First-principles data

rock-salt rubidium bromide by LDA → ωTO(Γ) 99.3 cm-1; vs experiment: zone-centre TO phonon = 92.5 cm⁻¹ (NaCl type, infrared absorption)
rock-salt TmTe in Fm-3m, 4f electrons in the valence by BLYP → ωTO(Γ) 99.1 cm-1; vs experiment: zone-centre TO phonon = 115 cm⁻¹ (IR reflectivity)